First-principles data

Calculations on an In vacancy near the interface of Al2O3 on cation-terminated In0.5Ga0.5As(001) (6.4 Å into the In0.5Ga0.5As from interface 2, the lower cation-terminated (001) face of In0.5Ga0.5As against Al2O3, at a site bonded to 4 As) with r2SCAN meta-GGA (remark: one site in one model; a metastable level in HSE06; the defect moves or rebonds away from this site; the same calculation in HSE06 missed its lab check) yield a (0/-1) charge transition level above the VBM of In0.5Ga0.5As of 0.01 eV.

Calculations on hafnium replacing gallium next to a gallium vacancy in monoclinic gallium oxide (Ga sites with 4 O ligands, mean bond length 1.84 Å, and 4 O ligands, mean bond length 1.84 Å, net spin moment 2 μB when the charge is +2 and 1 μB when it is +1) with r2SCAN meta-GGA (remark: the spin is unsure; one charge is never the lowest (negative U); the pair isn't bound at some charges; one vibration describes it poorly; from an extrapolated curve; such values missed their lab check) yield a HR factor, q = +2, starting at the q = +1 geometry of 45.

Calculations on gallium replacing hafnium next to silicon replacing hafnium in HZO (HfZrO4) in Pc, No. 7 (polar orthorhombic phase, Hf and Zr in alternate (001) planes, charge -1, C1 symmetry, local vibrational mode: the 2nd highest of 3, mainly a stretch of O-Si) with r2SCAN meta-GGA (remark: its lab check passed, but had no case like this) yield an ω_harm of 881 1/cm, a wavenumber ν̃ in the harmonic approximation (Si-30 replacing Si-28 on the defect's Si site) of 876 1/cm and a harmonic wavenumber after ¹⁶O → ¹⁸O isotopic substitution of one oxygen atom 1.66 Å from the defect's silicon of 854 1/cm.

With optB86b-vdW on r2SCAN geometries, we obtain for vacancy-assisted tantalum migration in rhodium aluminide (RhAl) in Pm-3m, No. 221 (substitutional on the Al site, paired with an Al vacancy, chemical potentials limited by the elemental phases or spontaneous vacancy formation, competing compounds neglected) (remark: the same calculation in r2SCAN missed its lab check; may not be converged with the cell's size; diffusion in real samples may be far faster) an Ea for diffusion, equilibrium cv, Rh-rich of 3.05 eV and an Ea for diffusion, equilibrium cv, Al-rich of 4.78 eV.

With r2SCAN on r2SCAN+rVV10 geometries, we obtain for the reaction Si-N + HBr → Si-Br + H-N of one molecule with one Si-N bond in Si4O5N2 glass (mean of representative bonds, n = 3) (remark: barely checked against measurements; a learned potential made the glass; probably about 0.2 eV too low, to judge by coupled cluster on molecules; many such bonds gave no path; at some sites the attacked bond doesn't fully break) an ETS (vs. free gas + empty glass) of 2.04 eV and an activation energy relative to the molecule's lowest-energy state next to the bond of 1.68 eV.

Calculations on the reaction HMe-amd* → Me-amd* + H* on Al/Ru-terminated RuAl(110) (HMe-amd: N,N'-dimethylacetamidine, Me-amd: N,N'-dimethylacetamidinate) with optB88-vdW//rev-vdW-DF2 (remark: the same calculation in rev-vdW-DF2 missed its lab check) yield a barrier height from the adsorbed reactant to the transition state of 0.88 eV and an ETS relative to the gas-phase reactant of -1.15 eV.

Calculations on yttrium replacing hafnium next to zirconium replacing hafnium in hafnium oxide (HfO2) in Pca21, No. 29 (charge 0, spin 1/2, about C1 symmetry, nucleus: Zr with 7 O at 2.04 to 2.25 Å, part of the defect, 4.38 Å from the atom with the most spin) with r2SCAN on HSE06 geometries (remark: the electron may be partly the host's own) yield a N↑ − N↓ in the atom's Voronoi cell of 0.000 electrons.

With HSE06-D3(BJ)//r2SCAN+rVV10, we obtain for the ligand transfer F* + Hhfac → hfac* + HF, which hands hfac to a top Li atom (originally bonded to 5 F) on (100)-oriented LiF surface (surface area of 1.18 nm² per cell) (remark: r2SCAN+rVV10 missed its lab check on barriers; a higher saddle may lie on the way; a lower path may exist; no saddle was found; the barrier may be largely the molecule's release from another site; the product has a lower form) an overall barrier height with desorption, max(Ej − Ei) for state j after state i of 1.75 eV.

With r2SCAN meta-GGA, we obtain for lead replacing lanthanum in cubic lanthanum oxide in Ia-3, No. 206 (lattice site of multiplicity 8 and Wyckoff letter a, bonded to 6 O, bond lengths averaging 2.45 Å) a Bader charge of the Pb atom in charge state +1 of 2.04 e, a Bader charge of the Pb atom in charge state -1 of 1.30 e, a Bader charge of the Pb atom in charge state -2 of 0.77 e and a Bader charge of the Pb atom in charge state -3 of 0.20 e.

With r2SCAN meta-GGA, we obtain for a Zn atom (bonded to 5 O; 3.20 Å from the defect) at an O vacancy with one H 2.4 Å away (charge -1; as H on metal; the missing O was bonded to 1 In and 2 Zn; the metals nearest to the vacant site are Zn at 1.5 Å, Zn at 1.6 Å, In at 2.4 Å, Zn at 2.8 Å and Zn at 2.9 Å) in amorphous multicomponent oxide with In, Ga and Zn cations in a mole ratio of 5:1:6 (remark: such values missed their lab check; a learned potential made the glass; it may ionize in a larger cell; metals trap two of the electrons, and in HSE06 such forms are almost never as stable as charge +1) a nuclear quadrupole coupling constant C_Q of ⁶⁷Zn of 13.7 MHz and a quadrupolar asymmetry parameter ηQ of 0.27.

With r2SCAN ΔSCF, we obtain for an O atom (neighbours Ga at 1.82 Å (which has 4 O), Zn at 2.00 Å (4 O), In at 2.16 Å (5 O), In at 2.40 Å (6 O)) in amorphous multicomponent oxide with In, Ga and Zn cations in a mole ratio of 2:1:2 (defect-free, melt-quenched sample 7) (remark: not checked against measurements; a learned potential made the glass) an O 1s chemical shift in binding energy, referenced to the average of all O sites in the defect-free film of 0.40 eV.

Calculations on an extra O atom in amorphous Ti47N33O20 (mean over cells, without zero-point energy) with RPBE on rescaled r2SCAN geometries (remark: not checked against measurements; the glass itself settled at a site, which makes this unsure; a cell of the glass isn't fully settled; the settled glass's own saddles weren't calculated, which makes the barrier unsure; a most stable site has a host atom moved to another place, and a lower one may have been missed; one hop may have a higher saddle; an unconverged hop may be higher; exchange with the host's own atoms wasn't searched, and may be easier; for H in metallic glasses such barriers are mostly above the measured ones; a learned potential made the glass) yield an activation energy of the diffusion coefficient of 2.67 eV.